Compound; Method; Shortest bond between an Ru atom of the adsorbate and an Ru atom of the surface [Å]; d(O_ads–Ru_surf), shortest [Å]; d_max(Ru-O) within the adsorbate [Å]
RuO₂ adsorbed on the Ru(101̄5) surface; rev-vdW-DF2; 2.57; 1.99; 1.96